{"compound": "non-crystalline Al2O3 carrying 7.2 OH per nm² of surface", "system": "F atom (in F5Mo; bonded to Mo; accepting 2 H bonds from O) of reacted MoF6 (split into F5MoO (with O from the slab, with no bond to the surface) and F (on Al)), coverage 0.90 per nm²", "method": "r²SCAN ΔSCF on r²SCAN+rVV10 geometries", "remark": "its lab check passed, but had no case like this; one small patch, and a learned potential made the glass; the surface is metastable, as it has a lower form; includes a rearrangement of the slab; other products may be lower", "F 1s core ionization energy (relative to the vacuum level of the surface with no adsorbate, calibrated using one experimental peak) [eV]": 689.74}
{"compound": "clean (-111) face of ZrO2 in the monoclinic phase", "system": "F atom (bonded to C, and to Zr of the surface) of intact adsorbed hexafluoroacetylacetone (enol), coverage 0.75 per nm²", "method": "r²SCAN ΔSCF on r²SCAN+rVV10 geometries", "remark": "its lab check passed, but had no case like this; at best metastable, as a reacted form is lower", "F 1s core ionization energy (relative to the vacuum level of the surface with no adsorbate, calibrated using one experimental peak) [eV]": 692.76}
{"compound": "pristine molybdenum (110) substrate", "system": "F atom (bonded to Mo, and to Mo of the surface; F-Mo 2.14 Å, F-surface Mo 2.03 Å; one of 2 alike) of intact adsorbed MoF6, coverage 0.89 per nm²", "method": "RPBE ΔSCF on r²SCAN+rVV10 geometries", "remark": "its lab check passed, but had no case like this; at best metastable, as a reacted form is lower", "F 1s binding energy (referenced to the Fermi level, calibrated to one measured line) [eV]": 684.22}
{"compound": "pristine copper (111) substrate", "system": "F atom (bonded to C; one of 4 alike) of intact adsorbed C2F4, coverage 1.14 per nm²", "method": "RPBE ΔSCF on r²SCAN+rVV10 geometries", "remark": "its lab check passed, but had no case like this", "F 1s binding energy (referenced to the Fermi level, calibrated to one measured line) [eV]": 685.60}